r²SCAN run on NiRh3 (Pmmm, #47) finished: transverse speed of sound in a polycrystal = 3.370 km/s, elastic Debye temperature = 475.9 K
GGA-PBEsol run on ordered ScZr0.25Ti0.75Co2 (Pm-3m, #221) finished: transverse speed of sound in a polycrystal = 3.059 km/s, elastic Debye temperature = 424.1 K
PET-OMAD-S (machine-learned potential) run on Pb12AuAgBa2 (I4/mmm, #139) finished: transverse speed of sound in a polycrystal = 0.832 km/s, elastic Debye temperature = 87.99 K
PET-OMat-S (machine-learned potential) run on Cd3SnPb2As3Sb3 (Cm) finished: transverse speed of sound in a polycrystal = 1.421 km/s, elastic Debye temperature = 147.0 K
GGA-PBEsol run on HfAg2Rb2Te4 (C222, #21) finished: transverse speed of sound in a polycrystal = 1.366 km/s, elastic Debye temperature = 140.7 K
PET-MAD-S 1.6 (machine-learned potential) run on Zn2Cu2Sn3SiP8 (C2) finished: transverse speed of sound in a polycrystal = 2.772 km/s, elastic Debye temperature = 334.3 K
r²SCAN run on ordered Al0.75Ga0.25O (C2, #5) finished: transverse speed of sound in a polycrystal = 4.148 km/s, elastic Debye temperature = 587.6 K
MACE-MPA-0+D3(BJ) (machine-learned potential) run on Sr2BiSbO2Te3 (Cm) finished: transverse speed of sound in a polycrystal = 1.822 km/s, elastic Debye temperature = 201.6 K